First-principles data

Q: What does r2SCAN on r2SCAN+rVV10 geometries give for a surface Hf atom (bonded to 6 O, and to S of the adsorbate; 1.3 Å below the adsorbate-free surface's top heavy atom) beside reacted EtSH (split into C2H5S (on Hf) and H (on O)) on bare monoclinic HfO2(-111) (coverage 0.76 per nm²) (remark: other products may be lower)?
A: The Q_Bader of Hf (ground state) is 2.58 e and the final-state Bader charge of Hf, including the core-hole charge is 2.65 e.